DFT results

[RPBE] Li2IrOsO6 (R-3), -3% biaxial strain in the (0001) plane: electronic DOS in a window of about ±0.2 eV centered on the Fermi energy = 0.445 states/eV per atom
[PBE] CuNiPt (No. 156): electronic DOS in a window of about ±0.2 eV centered on the Fermi energy = 1.215 states/eV per atom, ⟨v_F⟩ = 3.052 10⁵ m/s, spin polarisation near the Fermi level = -63.46 %, largest on-site spin moment = 0.548 μB
[LDA] WHfS3Se (No. 156): electronic DOS in a window of about ±0.2 eV centered on the Fermi energy = 0.328 states/eV per atom
[LDA] HfTiN2 (P-6m2), -2% biaxial strain in the (11-20) plane: electronic DOS in a window of about ±0.2 eV centered on the Fermi energy = 0.238 states/eV per atom
[WC] InAlNAs (R3m), on the lattice of InGaNAs: electronic DOS in a window of about ±0.2 eV centered on the Fermi energy = 0.104 states/eV per atom
[PBE] LiCu4PAs2 (P4/mmm), at 16 GPa: electronic DOS in a window of about ±0.2 eV centered on the Fermi energy = 0.289 states/eV per atom
[WC] CoCuAl (Fmmm): electronic DOS in a window of about ±0.2 eV centered on the Fermi energy = 0.565 states/eV per atom, spin polarisation near the Fermi level = -51.61 %, largest on-site spin moment = 1.201 μB
[PBE] NiBe (No. 221): electronic DOS in a window of about ±0.2 eV centered on the Fermi energy = 0.484 states/eV per atom, ⟨v_F⟩ = 4.246 10⁵ m/s, direction-averaged ω_p = 6.444 eV, direction-averaged ρλ = 6.779 10⁻¹⁶ Ω m²